clean (100) face of TiN versus amorphous Si₃N₄ carrying 4.3 NH₂ and 4.3 NH groups per square nanometer, initial uptake of (1-ethyl-1,4-cyclohexadiene)(ethylbenzene)ruthenium after the inhibitor aniline (100 Pa; a full layer wherever it stays), P_prec = 10 Pa
functional: transition-state theory on r²SCAN+rVV10 (no better than guessing on published processes)
remark: this method missed its lab check on sticking probabilities; first steps on ideal surfaces, not a film's selectivity; one patch of a glass that a learned potential made; the limits are for a further step that takes 1 s or no time; the slab has a lower form; this approach missed its lab check on selectivity; uptake on Si3N4 is rough; uptake on TiN(100) is rough
lower limit of lg(r_TiN(100)/r_Si₃N₄) at 150 °C: -54.4
upper limit of log10 of the uptake rate on TiN(100) over that on Si₃N₄ at 150 °C: -52.2